YCoGa5 (P4/mmm): theory against experiment

### Lattice constant a
| source | value | notes |
|---|---|---|
| PBE | 4.229 Å | calculated |
| r2SCAN | 4.184 Å | calculated |
| PBEsol | 4.158 Å | calculated |
| expt. | 4.218 Å | HoCoGa5 type |